Simulation summary

crystal & symmetry & method & theoretical minimum vertical band gap [eV] \\
\hline
RbSrCl3 & Pnma & HISS & 7.361 \\